A (101)-oriented surface of chalcopyrite CuAlSe₂ (Se-terminated, with Al, Se and Al beneath and, on the other side, Cu-terminated, with Se and Cu beneath) was studied in DFT-r2SCAN, where its mean surface energy equals 0.48 J/m² and its mean tensile surface stress averaged over directions equals 0.0 N/m.
Within DFT-r2SCAN, a (110)-oriented surface of YCr₄C₄ in I4/m (Y-terminated, with C beneath and, on the other side, C-terminated, with Cr beneath) is found to have a mean surface energy of 2.49 J/m² and a mean tensile surface stress averaged over directions of -0.5 N/m.
A (103)-oriented surface of Sc₄CSb₂ in I4/mmm (Sc-terminated, with ScC beneath and, on the other side, Sb-terminated, with Sc beneath) was studied in DFT-r2SCAN, where its mean surface energy equals 1.20 J/m² and its mean tensile surface stress averaged over directions equals 0.8 N/m.
Within DFT-r2SCAN, a (101)-oriented surface of CdZn₂S₃ in Cc (S-terminated, with CdZn₂S beneath) is found to have a mean surface energy of 0.50 J/m² and a mean tensile surface stress averaged over directions of 0.2 N/m.
Within DFT-r2SCAN, the (100) surface of Hf2Ta2C3 in C2/m (ending in C over HfTa and, on the other side, ending in HfTa over 2 C) is found to have a mean surface energy of 3.24 J/m² and a mean tensile surface stress averaged over directions of 0.8 N/m.
A (011)-oriented surface of Mo₂RhIr in Pmm2 (Mo-terminated, with Ir beneath and, on the other side, Mo-terminated, with Rh beneath) was studied in DFT-r2SCAN, where its mean surface energy equals 3.11 J/m² and its mean tensile surface stress averaged over directions equals 1.2 N/m.
Within DFT-r2SCAN, a (210)-oriented surface of Nb₃Ru₅B₂ in P4/mbm (terminated by 2 B (out of Ru₂B₂), with Ru beneath and, on the other side, terminated by 2 Ru (out of Ru₂B₂), with Nb beneath) is found to have a mean surface energy of 3.13 J/m² and a mean tensile surface stress averaged over directions of 1.6 N/m.
Within DFT-r2SCAN, a (010)-oriented surface of VRh₂Zn in Pmmm (terminated by 2 Rh, with Zn beneath and, on the other side, Zn-terminated, with V beneath) is found to have a mean surface energy of 2.45 J/m² and a mean tensile surface stress averaged over directions of -0.2 N/m.
A (001)-oriented surface of PtTi₄S₈ in C2/m (terminated by 2 S, with 2 Ti beneath and, on the other side, terminated by 2 S, with PtTi₂ beneath) was studied in DFT-r2SCAN, where its mean surface energy equals 0.56 J/m² and its mean tensile surface stress averaged over directions equals 0.9 N/m.
Within DFT-r2SCAN, a (001)-oriented surface of SrAu₂Si₂ in I4/mmm (Sr-terminated, with Si beneath and, on the other side, Si-terminated, with 2 Au beneath) is found to have a mean surface energy of 1.28 J/m² and a mean tensile surface stress averaged over directions of -0.4 N/m.
Within r2SCAN+rVV10, a (001)-oriented surface of Hg₂CdSe₂S in Cmc2₁ (terminated by a half layer of Cd, with Se₂S beneath and, on the other side, terminated by a half layer of Cd, with 2 Hg beneath) is found to have a mean surface energy of 0.53 J/m² and a mean tensile surface stress averaged over directions of 0.2 N/m.
A (010)-oriented surface of TiMnSi₂ in Pbam (terminated by 2 Mn, with 2 Ti beneath and, on the other side, terminated by 2 Ti, with 2 Si beneath) was studied in DFT-r2SCAN, where its mean surface energy equals 2.06 J/m² and its mean tensile surface stress averaged over directions equals 1.2 N/m.
Within DFT-r2SCAN, a (100)-oriented surface of Heusler Pd₂HfSn in Fm3̄m (HfSn-terminated, with 2 Pd beneath and, on the other side, terminated by 2 Pd, with HfSn beneath) is found to have a mean surface energy of 1.64 J/m² and a mean tensile surface stress averaged over directions of 2.3 N/m.
Within DFT-r2SCAN, a (001)-oriented surface of La₂RuRh₃As₄ in P4̄m2 (terminated by a half layer of La, with Rh beneath and, on the other side, terminated by a half layer of La, with As beneath) is found to have a mean surface energy of 1.45 J/m² and a mean tensile surface stress averaged over directions of 0.6 N/m.
A (001)-oriented surface of PdSi₂ in Cmce (terminated by 2 Si, with Si beneath and, on the other side, Si-terminated, with 2 Pd beneath) was studied in DFT-r2SCAN, where its mean surface energy equals 0.97 J/m² and its mean tensile surface stress averaged over directions equals 0.6 N/m.
Within DFT-r2SCAN, a (001)-oriented surface of NbRh₂ in Cmmm (Nb₂Rh-terminated, with 3 Rh beneath and, on the other side, terminated by 3 Rh, with Nb₂Rh beneath) is found to have a mean surface energy of 2.79 J/m² and a mean tensile surface stress averaged over directions of 2.2 N/m.
Within DFT-r2SCAN, a (001)-oriented surface of YZr₂N₃ in I4/mmm (ZrN-terminated, with ZrN beneath and, on the other side, YN-terminated, with ZrN beneath) is found to have a mean surface energy of 1.35 J/m² and a mean tensile surface stress averaged over directions of 3.1 N/m.
The (111) surface of Cu2CdGeSe2S2 in Fmm2 (ending in half a plane of Cd over S and, on the other side, ending in half a plane of Cd over Se) was studied in DFT-r2SCAN, where its mean surface energy equals 0.53 J/m² and its mean tensile surface stress averaged over directions equals 0.1 N/m.
Within r2SCAN+rVV10, a (0001)-oriented surface of GeSb₄Se₇ in P3̄m1 (Se-terminated, with Sb, Se and Ge beneath and, on the other side, Se-terminated, with Sb, Se and Sb beneath) is found to have a mean surface energy of 0.16 J/m², a cleavage energy of 20.1 meV/Å² and a mean tensile surface stress averaged over directions of 0.1 N/m.
Within DFT-r2SCAN, a (111)-oriented surface of Mn₄Al₁₃Si₄ in F4̄3m (Mn-terminated, with 3 Al beneath and, on the other side, Al-terminated, with 3 Si beneath) is found to have a mean surface energy of 1.28 J/m² and a mean tensile surface stress averaged over directions of 1.7 N/m.
A (0001)-oriented surface of Dy₅Tl₃ in P6₃/mcm (Dy₃Tl₃-terminated, with 2 Dy beneath and, on the other side, terminated by 2 Dy, with Dy₃Tl₃ beneath) was studied in DFT-r2SCAN, where its mean surface energy equals 0.99 J/m² and its mean tensile surface stress averaged over directions equals 0.4 N/m.
Within DFT-r2SCAN, a (0001)-oriented surface of Sc₄PtAg₂In in R3̄m (Sc-terminated, with Pt beneath and, on the other side, Ag-terminated, with Sc beneath) is found to have a mean surface energy of 1.34 J/m² and a mean tensile surface stress averaged over directions of 1.1 N/m.
Within r2SCAN+rVV10, a (152)-oriented surface of ordered ZnTe₀.₈S₀.₂ in Imm2 (Zn-terminated, with Zn₃Te₄S beneath) is found to have a mean surface energy of 0.45 J/m² and a mean tensile surface stress averaged over directions of 0.3 N/m.
The (011) surface of LaPtGa2Al in Imm2 (ending in half a plane of La over Al and, on the other side, ending in half a plane of La over Ga) was studied in DFT-r2SCAN, where its mean surface energy equals 1.41 J/m² and its mean tensile surface stress averaged over directions equals 1.1 N/m.
A (101̄0)-oriented surface of Li₈TaNb₇O₂₄ in R3 (terminated by 4 O, with Li₄TaNb₃O₄ beneath and, on the other side, terminated by 4 O, with Li₄Nb₄O₄ beneath) was studied in DFT-r2SCAN, where its mean surface energy equals 1.19 J/m², its filled surface states above valence top equals 0.20 eV, its empty surface states below conduction bottom equals 0.56 eV and its mean tensile surface stress averaged over directions equals -0.1 N/m.
The (001) surface of ZrCuGa2 in P4/mmm (ending in ZrCu over 2 Ga and, on the other side, ending in 2 Ga over ZrCu) was studied in DFT-r2SCAN, where its mean surface energy equals 1.97 J/m² and its mean tensile surface stress averaged over directions equals 2.1 N/m.
A (100)-oriented surface of Y₅Sb₄S in I4/m (YS-terminated, with YSb beneath and, on the other side, YSb-terminated, with Sb beneath) was studied in r2SCAN+rVV10, where its mean surface energy equals 0.98 J/m² and its mean tensile surface stress averaged over directions equals 0.6 N/m.
Within DFT-r2SCAN, a (001)-oriented surface of UPtGe in Imm2 (terminated by 2 Pt, with U beneath and, on the other side, terminated by 2 Ge, with U beneath) is found to have a mean surface energy of 1.66 J/m² and a mean tensile surface stress averaged over directions of 2.5 N/m.
A (101̄0)-oriented surface of ScZrAu₂Ga₂ in P6̄m2 (terminated by 2 Ga, with ScZr beneath and, on the other side, terminated by 2 Au, with ScZr beneath) was studied in DFT-r2SCAN, where its mean surface energy equals 1.89 J/m² and its mean tensile surface stress averaged over directions equals 2.6 N/m.
Within r2SCAN+rVV10, a (100)-oriented surface of AgGaTe₂ in P4̄m2 (AgTe-terminated, with GaTe beneath and, on the other side, GaTe-terminated, with AgTe beneath) is found to have a mean surface energy of 0.49 J/m² and a mean tensile surface stress averaged over directions of 0.8 N/m.
Within DFT-r2SCAN, a (101̄0)-oriented surface of DyZn₅ in P6/mmm (Zn-terminated, with 2 Zn beneath and, on the other side, DyZn-terminated, with Zn beneath) is found to have a mean surface energy of 1.35 J/m² and a mean tensile surface stress averaged over directions of 0.9 N/m.
Within DFT-r2SCAN, a (110)-oriented surface of Mn₂₃C₆ in Fm3̄m (terminated by 5 Mn, with 2 C beneath and, on the other side, Mn₉C₂-terminated, with 5 Mn and C beneath) is found to have a mean surface energy of 1.92 J/m² and a mean tensile surface stress averaged over directions of 0.7 N/m.